Simulation summary

* Ta2Ti2Ir3Rh (space group Fmmm, No. 69): r2SCAN meta-GGA (remark: without LO-TO splitting) top optical phonon 268 cm⁻¹
* Ta2RuNi (space group P4/mmm, No. 123): r2SCAN meta-GGA (remark: without LO-TO splitting) top optical phonon 225 cm⁻¹